According to DFT (r2SCAN), the 119Sn nuclear gamma resonance (NGR) spectrum of Sn2Al3IrY3 in P-62m has a Sn Mössbauer isomer shift with respect to CaSnO3 or SnO2 of 1.76 mm/s, a nuclear quadrupole splitting of Sn of 1.24 mm/s, a Vzz(Sn) of -14.9 ×10²¹ V/m² and a Sn-site field-gradient asymmetry parameter of 0.00.